Calculated properties

the reaction CCCC* → CCC* + C* on Ru(10-15) / rev-vdW-DF2 (remark: this method missed its lab check) / activation barrier relative to the adsorbed reactant 1.07 eV
the reaction MoO2(acac)2* → MoO2(acac)* + acac* on Mo(110) precovered with 9.1 H per nm², 1.75 nm² cell, acac: acetylacetonate / optB88-vdW//rev-vdW-DF2 (remark: the same calculation in rev-vdW-DF2 missed its lab check on clean surfaces' barriers; the barrier may be too high, as the path starts above the reactants' lowest state; the path may rise further; only an estimate, as no saddle converged) / activation barrier relative to the adsorbed reactant 1.35 eV / ETS relative to the gas-phase reactant -4.24 eV